At the rev-vdW-DF2 level, the band of the symmetric stretch of H bonded to Mo and Si (mixed with the antisymmetric stretch of H bonded to Mo and Si; one mode per cell) at the reacting site before the step SiH2* → SiH* + H* (earlier: SiH4 dissociates at its bond to H, then the fragment gives H to the face) on clean Mo(110) (1.1 nm² per periodic cell) (remark: not checked against measurements) shows an infrared intensity (per cell, field normal to the surface) of 9.0 km/mol.

At the r²SCAN+rVV10 level, the band of the O-H stretch of weakly hydrogen-bonded OH bonded to Al (3 modes per cell) at the reacting site before the step O-H* + Hf(NMe2)4 → O-Hf(NMe2)3* + HNMe2 on OH/H-terminated AlN(10-10) (one OH on each surface Al, one H on each surface N) (0.9 nm² per periodic cell) (remark: not checked against measurements) shows an infrared intensity (per cell, field normal to the surface) of 42 km/mol.

At the DFT-PBEsol level, the band of the antisymmetric deformation of GeH3 bonded to Ge (mixed with the antisymmetric deformation of GeH3 bonded to Si; 2 modes per cell) at the reacting site after the step Ge2H6(g) → GeH3* + GeH3* (at two bonded surface atoms (bare Si and bare Ge)) on otherwise hydrogen-covered silicon (110) face (1.3 nm² per periodic cell) (remark: not checked against measurements; the product may have lower forms) shows an infrared intensity (per cell, field normal to the surface) of 0.2 km/mol.

At the r²SCAN+rVV10 level, the band of the symmetric C-H stretch of CH3 bonded to N (2 modes per cell) at the reacting site before the step (O)2Hf(NEtMe)2* + H2O → (O)2Hf(NEtMe)(OH)* + HNEtMe (earlier: Hf(NEtMe)4 binds at O-H and loses NEtMe as HNEtMe, then the grafted group loses NEtMe as HNEtMe to another O-H) on amorphous SiO2 with a surface OH density of 4.1 nm⁻² (1.5 nm² per periodic cell) (remark: not checked against measurements; one small patch, and a learned potential made the glass) shows an infrared intensity (per cell, field normal to the surface) of 130 km/mol.